the reactant complex of the gas-phase ligand exchange SnH(CH3)3 + AlH3 → SnH2(CH3)2 + AlH2(CH3), singlet; PBE0-D3(BJ)//ωB97X-D3(BJ) (remark: not checked against measurements); enthalpy at 298 K relative to the separated reactants -53.5 kJ/mol
reactant complex of the gas-phase oxidative addition Ru(cod)(CO)2 + CH3CH2I → Ru(C2H5)(cod)I(CO)2, singlet; cod: 1,5-cyclooctadiene; ωB97M-V//ωB97X-D3(BJ) (remark: not checked against measurements); enthalpy at 298 K relative to the separated reactants -70.6 kJ/mol